With MS2, we obtain for a neutral Mo vacancy (V_Mo) in A15 Mo3Si (32-atom supercell, Mo-rich conditions) (remark: doubtful: it includes the strain energy of another functional's geometry) a formation energy of 2.38 eV. With PBEsol, we obtain for neutral Al on the In site (Al_In) (site 1 of 2) in In2GaAlO6 (R3, #146) (vs. pure elements, 40 atoms/cell) a formation energy of -3.05 eV. Calculations on neutral Ge on the Sn site (Ge_Sn) in SnGeO4 (Pnc2, #30) (vs. pure elements, 24 atoms/cell) with r2SCAN (remark: doubtful: it includes the strain energy of another functional's geometry) yield a formation energy of 0.43 eV. With PBE, we obtain for a neutral Si vacancy (V_Si) (next to 4 Pt, 3 Si and 3 Zr) in ZrPtSi2 (Pmn2_1, #31) (vs. pure elements, 32 atoms/cell) (remark: doubtful: it includes the strain energy of another functional's geometry) a formation energy of 0.00 eV. Calculations on neutral Al on the P site (Al_P) in Al2NP (P3m1, #156) (vs. pure elements, 36 atoms/cell) with r2SCAN (remark: doubtful: it includes the strain energy of another functional's geometry) yield a formation energy of 4.22 eV. Calculations on a neutral O vacancy (next to 2 Ir and 1 Rh) in RhIrO4 (Cmmm) (24-atom cell, from the pure elements) with RPBE (remark: doubtful: it includes the strain energy of another functional's geometry) yield a formation energy of 2.57 eV. Calculations on a neutral N interstitial (N_i) in w-AlN (48-atom supercell, N-rich conditions) with MACE-MPA-0+D3(BJ) (machine-learned potential) yield a formation energy of 3.72 eV. With rVV10, we obtain for a neutral Cu interstitial (Cu_i) in GeBiSbS4 (R3m, #160) (vs. pure elements, 28 atoms/cell) a formation energy of 0.54 eV. Calculations on a neutral K vacancy (V_K) in KHgAs (P6_3/mmc, #194) (vs. pure elements, 24 atoms/cell) with PET-OMat-S+D3(BJ) (machine-learned potential) yield a formation energy of 2.28 eV. Calculations on a neutral Mo vacancy (V_Mo) in Nb3MoN4 (Pmm2, #25) (vs. pure elements, 32 atoms/cell) with PBE (remark: doubtful: it includes the strain energy of another functional's geometry) yield a formation energy of 0.84 eV. Calculations on a neutral F interstitial (F_i) in NiSi3P4 (I-42m, #121) (vs. pure elements, 32 atoms/cell) with r2SCAN yield a formation energy of -0.58 eV. Calculations on a neutral Ga vacancy (V_Ga) (site 1 of 2) in InGa3N2As2 (Amm2, #38) (vs. pure elements, 32 atoms/cell) with PBE (remark: doubtful: it includes the strain energy of another functional's geometry) yield a formation energy of -0.15 eV. Calculations on a neutral H interstitial in B2NP (R3m) (28-atom cell, from the pure elements) with PBEsol (remark: doubtful: it includes the strain energy of another functional's geometry) yield a formation energy of 0.81 eV. With PBEsol, we obtain for a neutral H interstitial in K2PtF6 (P-3) (27-atom cell, from the pure elements) a formation energy of 0.27 eV. With optB86b-vdW, we obtain for neutral B on the Al site (B_Al) in AlBN2 (P3m1, #156) (vs. pure elements, 36 atoms/cell) (remark: doubtful: it includes the strain energy of another functional's geometry) a formation energy of 0.04 eV. With r2SCAN, we obtain for neutral P on the Ga site (P_Ga) (site 2 of 3) in Ga6P3Sb2As (P1, #1) (vs. pure elements, 48 atoms/cell) a formation energy of 2.35 eV.